Computed values

[HSE06-D3(BJ)//r²SCAN+rVV10] hydroxylated α-Al2O3(0001) with 15.3 bridging OH per nm², reaction O-H* + GeCl4 → O-GeCl3* + HCl (first ligand exchange), computational cell spanning 1.37 nm^2 (remark: not checked against measurements): pre-reaction adsorption energy (negative = energetically favorable) = -0.62 eV, ΔE_rxn (separated reactants → separated products) = -0.06 eV, overall reaction energy at the most favourable site found (isolated reactants → isolated products) = -0.38 eV
[r²SCAN+rVV10] bare Al(111) facet, reaction SiH2Cl2 → SiH2Cl* + Cl* (dissociative adsorption), 1.10 nm² simulation cell (remark: not checked against measurements): ΔE_ads before reaction (negative if bound) = -0.71 eV, product energy referenced to the separated reactants = -0.64 eV, reaction energy at the most stable site found, from separated reactants to product = -0.83 eV
[r²SCAN+rVV10] diamond(111) surface terminated by one H atom on every top-layer C atom, reaction C-H* + ZnEt2 → C-ZnEt* + C2H6 (ligand exchange on a hydrogen-ended surface), 0.88 nm² simulation cell (remark: not checked against measurements): ΔE_ads before reaction (negative if bound) = -0.48 eV, ΔE_rxn from the separated reactants to the separated products = -0.24 eV, energy change from separated reactants to products still adsorbed on the surface = -0.49 eV, E_des of the gaseous product = 0.25 eV
[rev-vdW-DF2//r²SCAN+rVV10] amorphous AlF3, ligand transfer F* + TiCl4 → Cl* + TiFCl3, which hands Cl to a top Al atom (originally bonded to 5 F), 1.39 nm² cell (remark: not checked against measurements; one site of one small amorphous model): adsorption energy of the reactant in the initial state, negative when bound = -0.65 eV, ΔE_rxn (separated reactants → separated products) = 0.12 eV, reaction energy with products still adsorbed, relative to the separated reactants = -0.63 eV, desorption energy (E_des) of the gas-phase product = 0.75 eV
[r²SCAN+rVV10] β-Si3N4(0001) slab covered with 6.0 F/nm² and 6.0 NH/nm², etch step (*N)2(*NH)SiF + FNO(g) → (*N)2SiF2 + *NH(NO) (FNO breaking the Si-N back bond (to *NH)), lateral cell size: 1.50 nm² (remark: not checked against measurements): energy of adsorption before reaction (negative = favourable) = -0.39 eV, relative energy of the product (separated reactants = 0) = 0.69 eV
[r²SCAN+rVV10] clean GaSb(110) surface, reaction H2Se(g) → SeH* + H* (dissociative adsorption; SeH goes to the Ga atom and H to the Sb atom) at two bonded surface atoms (bare Ga and bare Sb), 1.58 nm² simulation cell (remark: not checked against measurements): ΔE_ads before reaction (negative if bound) = -0.82 eV, product energy referenced to the separated reactants = -0.96 eV
[HSE06-D3(BJ)//r²SCAN+rVV10 with a CCSD(T) cluster correction] α-cristobalite SiO2(101) with a single-silanol surface concentration of 4.9 × 10¹⁴ cm⁻², reaction O-BF2* + H2O → O-BF(OH)* + HF (co-reactant's ligand exchange; following O-H* + BF3 → O-BF2* + HF; the grafted B is bonded to one O of the surface), computational cell spanning 1.63 nm^2 (remark: not checked against measurements): pre-reaction adsorption energy (negative = energetically favorable) = -0.86 eV, ΔE_rxn (separated reactants → separated products) = 0.04 eV, relative energy of the adsorbed product state before desorption (separated reactants = 0) = -0.38 eV, desorption energy E_des of the gaseous product = 0.42 eV
[ωB97M-V//r²SCAN+rVV10] zb-ZnS(110), bare, etch step HF(g) → F (on 1 Zn) + H (on 1 S), with the surface's Zn-S parted (HF splitting its H-F bond, starting over Zn and S), in-plane supercell area: 1.22 nm2 (remark: not checked against measurements): adsorption energy of the reactant in the initial state, negative when bound = -0.58 eV, energy of the lowest-lying product found for the same dissociation relative to the separated reactants (connectivity may differ from that written) = 0.19 eV
[rev-vdW-DF2//r²SCAN+rVV10] monoclinic HfO2(-111) with hydroxyl coverages of 2.3 OH/nm² (terminal) and 2.3 OH/nm² (bridging), reaction CoCp(CO)2 → Co(C5H5)(CO)* + CO (neutral ligand's displacement), 1.31 nm² simulation cell (remark: not checked against measurements): ΔE_ads before reaction (negative if bound) = -0.77 eV, ΔE_rxn from the separated reactants to the separated products = 0.93 eV, reaction energy from separated reactants to separated products, best site found = 0.75 eV, energy change from separated reactants to products still adsorbed on the surface = 0.36 eV, E_des of the gaseous product = 0.57 eV
[rev-vdW-DF2//r²SCAN+rVV10] Ge(100)-(2×1)-H with singly H-terminated dimer atoms, reaction Ge-H* + SiCl4 → Ge-Cl* + SiHCl3 (ligand's swap with surface hydrogen), 1.28 nm² simulation cell (remark: not checked against measurements): ΔE_ads before reaction (negative if bound) = -0.29 eV, ΔE_rxn from the separated reactants to the separated products = -0.01 eV, energy change from separated reactants to products still adsorbed on the surface = -0.27 eV, E_des of the gaseous product = 0.27 eV
[ωB97M-V//r²SCAN+rVV10] 4H-SiC(0001) that is otherwise covered with H, reaction PH3(g) → PH2* + H* (dissociative adsorption) at two neighbouring top atoms (bare Si and bare Si), 0.98 nm² simulation cell (remark: not checked against measurements; its electronic state is in doubt): ΔE_ads before reaction (negative if bound) = -1.30 eV, product energy referenced to the separated reactants = -3.72 eV
[rev-vdW-DF2//r²SCAN+rVV10] amorphous InGaZnO4 with 6.9 OH groups per square nanometer, reaction O-MoF5* + H2O → O-MoF4(OH)* + HF (co-reactant's ligand exchange; following O-H* + MoF6 → O-MoF5* + HF; the grafted Mo is bonded to one O and one OH of the surface), 1.16 nm² simulation cell (remark: not checked against measurements; one patch of a glass that a learned potential made): ΔE_ads before reaction (negative if bound) = -0.86 eV, ΔE_rxn from the separated reactants to the separated products = 0.08 eV, reaction energy from separated reactants to separated products, best site found = -0.07 eV, energy change from separated reactants to products still adsorbed on the surface = -0.74 eV, E_des of the gaseous product = 0.82 eV
[ωB97M-V//r²SCAN+rVV10] LiF surface with (100) orientation, ligand transfer F* + B(NMe2)3 → NMe2* + BF(NMe2)2, which hands NMe2 to a top Li atom (originally bonded to 5 F), in-plane supercell area: 1.18 nm2 (remark: not checked against measurements): adsorption energy of the reactant in the initial state, negative when bound = -0.54 eV, ΔE_rxn (separated reactants → separated products, lowest-energy surface configuration found) = 2.26 eV
[RPBE//r²SCAN+rVV10] Si0.5Ge0.5(100)-(2×1) with one F per dimer atom, etch step (*Ge)2SiF2 + F2(g) → (*Ge)SiF3 + *GeF (F2 breaking the Si-Ge back bond; once the site has reacted with 1 F2), site with one Si atom initially bonded to two F (1.58, 1.59 Å) and two Ge (2.37, 2.37 Å), 1.22 nm² surface cell (remark: not checked against measurements; one random arrangement of the alloy): adsorption energy of the reactant in the initial state, negative when bound = 0.18 eV
[rev-vdW-DF2//r²SCAN+rVV10] bare Ni(111) facet, reaction N2H4 → NH2* + NH2* (dissociative adsorption), 0.83 nm² simulation cell (remark: not checked against measurements): ΔE_ads before reaction (negative if bound) = -1.24 eV, product energy referenced to the separated reactants = -2.63 eV
[HSE06-D3(BJ)//r²SCAN+rVV10] MgO(100) at zero adsorbate coverage, ligand transfer O* + NbCl5 → O-NbCl4* + Cl*, which hands Cl to a top Mg atom (originally bonded to 5 O), in-plane supercell area: 1.41 nm2 (remark: not checked against measurements): adsorption energy of the reactant in the initial state, negative when bound = -3.18 eV
[r²SCAN+rVV10] Si(100)-2×1 fully terminated by H–Si–Si–H dimers, reaction Si-H* + Al(OiPr)3 → Si-Al(OiPr)2* + iPrOH (ligand exchange on a hydrogen-ended surface), computational cell spanning 1.18 nm^2 (remark: not checked against measurements): pre-reaction adsorption energy (negative = energetically favorable) = -0.78 eV, ΔE_rxn (separated reactants → separated products) = 0.59 eV, relative energy of the adsorbed product state before desorption (separated reactants = 0) = -0.74 eV, desorption energy E_des of the gaseous product = 1.32 eV
[rev-vdW-DF2//r²SCAN+rVV10] RuO2(110) at zero adsorbate coverage, etch step *Ru + *OH + HF(g) → *Ru-F + H2O(g) (HF turning OH into H2O; once the site has reacted with 1 HF), in-plane supercell area: 1.18 nm2 (remark: not checked against measurements; its electronic state is in doubt; r2SCAN+rVV10's magnetism here may be an artefact): adsorption energy of the reactant in the initial state, negative when bound = -1.00 eV, ΔE_rxn (separated reactants → separated products) = 1.23 eV, overall reaction energy at the most favorable site found, separated reactants to separated products = 0.29 eV, reaction energy with products still adsorbed, relative to the separated reactants = -0.98 eV
[r²SCAN+rVV10] hydroxylated bixbyite In2O3(111) (3.4 bridging OH nm⁻²), reaction O-Ga(NMe2)2* + H2O → O-Ga(NMe2)(OH)* + HNMe2 (co-reactant's ligand exchange; following O-H* + Ga(NMe2)3 → O-Ga(NMe2)2* + HNMe2; the grafted Ga is bonded to two O of the surface), 1.78 nm² simulation cell (remark: not checked against measurements): ΔE_ads before reaction (negative if bound) = -1.28 eV, ΔE_rxn from the separated reactants to the separated products = -0.14 eV, reaction energy from separated reactants to separated products, best site found = -0.20 eV, energy change from separated reactants to products still adsorbed on the surface = -1.10 eV, E_des of the gaseous product = 0.96 eV
[HSE06-D3(BJ)//r²SCAN+rVV10] H-covered 2×2 AlN(0001) with adsorbed N adatoms, reaction GeH4(g) + H* → GeH3* + H2(g) (exchange with a surface group; the molecule's H atom bonds to the surface group's H atom, and the rest of the molecule stays on the surface) at a surface N adatom, 1.00 nm² simulation cell (remark: not checked against measurements): ΔE_ads before reaction (negative if bound) = -0.35 eV
[r²SCAN+rVV10] GaAs (001) (clean, c(4x4) beta reconstruction), reaction Bi(CH3)3(g) → Bi(CH3)2* + CH3* (dissociative adsorption) at the two atoms of one dimer (bare As and bare As), site: central dimer of a block, cell area: 1.28 nm² (remark: not checked against measurements): ΔE_ads before reaction (negative if bound) = -0.43 eV, product energy referenced to the separated reactants = -0.89 eV
[HSE06-D3(BJ)//r²SCAN+rVV10] hexagonal wurtzite ZnO(0001) surface hydroxylated with 5.6 bridge-bonded OH per nm², reaction O-Sn(OMe)3* + H2O → O-Sn(OH)(OMe)2* + MeOH (co-reactant's ligand exchange; following O-H* + Sn(OMe)4 → O-Sn(OMe)3* + MeOH; the grafted Sn is bonded to one O and one OH of the surface), 1.08 nm² simulation cell (remark: not checked against measurements; the polar slab has an unscreened field): ΔE_ads before reaction (negative if bound) = -1.23 eV, ΔE_rxn from the separated reactants to the separated products = -0.03 eV, energy change from separated reactants to products still adsorbed on the surface = -0.59 eV, E_des of the gaseous product = 0.56 eV
[rev-vdW-DF2//r²SCAN+rVV10] hexagonal La2O3(0001) hydroxylated to 10.0 OH/nm², reaction OH* + tBuOH → OtBu* + H2O (surface group's replacement), 1.20 nm² simulation cell (remark: not checked against measurements): ΔE_ads before reaction (negative if bound) = -1.04 eV
[RPBE//r²SCAN+rVV10] bare Au(111) facet, reaction CoCp(CO)2 → Co(C5H5)(CO)* + CO* (dissociative adsorption), 1.16 nm² simulation cell (remark: not checked against measurements): ΔE_ads before reaction (negative if bound) = 0.83 eV, product energy referenced to the separated reactants = 1.39 eV
[r²SCAN+rVV10] 5-fold site on the GaF3(01-12) surface, ligand transfer F* + SiCl4 → Cl* + SiFCl3, which hands Cl to a top Ga atom (originally bonded to 5 F; already with 2 Cl in place of as many F), in-plane supercell area: 2.01 nm2 (remark: not checked against measurements): adsorption energy of the reactant in the initial state, negative when bound = -0.75 eV
[RPBE//r²SCAN+rVV10] clean GaN(10-10) surface, reaction SiH2Cl2(g) → SiH2Cl* + Cl* (dissociative adsorption; SiH2Cl goes to the Ga atom and Cl to the N atom) at two top atoms that face each other across a trough (bare Ga and bare N), 1.32 nm² simulation cell (remark: not checked against measurements): ΔE_ads before reaction (negative if bound) = 0.20 eV, product energy referenced to the separated reactants = 2.05 eV
[HSE06-D3(BJ)//r²SCAN+rVV10] hydroxylated (001) surface of anatase TiO2, bearing 4.7 terminal OH groups per square nanometre, reaction O-H* + AlCl3 → O-AlCl2* + HCl (first ligand exchange), 1.28 nm² simulation cell (remark: not checked against measurements): ΔE_ads before reaction (negative if bound) = -2.38 eV, ΔE_rxn from the separated reactants to the separated products = -1.72 eV, energy change from separated reactants to products still adsorbed on the surface = -2.08 eV, E_des of the gaseous product = 0.35 eV
[HSE06-D3(BJ)//r²SCAN+rVV10] In0.5Ga0.5As(110) at zero adsorbate coverage, etch step *GaBr2 + Br2(g) → *GaBr2-Br + Br (on 1 As), where Br is shared with In (Br2 splitting its Br-Br bond; once the site has reacted with 2 Br2), in-plane supercell area: 1.46 nm2 (remark: not checked against measurements; the alloy is an ordered stand-in; the reference surface relaxed to a lower form): adsorption energy of the reactant in the initial state, negative when bound = -0.39 eV, energy of reaction, separated reactants to product = -2.49 eV
[r²SCAN+rVV10] clean InN(0001) 2x2, In adatom model, reaction PH3(g) → PH2* + H* (dissociative adsorption; PH2 goes to the In rest atom and H to the In adatom) at an adatom and the nearest rest atom (bare In and bare In), 1.30 nm² simulation cell (remark: not checked against measurements; its electronic state is in doubt; the surface has already gained unpaired spins): ΔE_ads before reaction (negative if bound) = -1.02 eV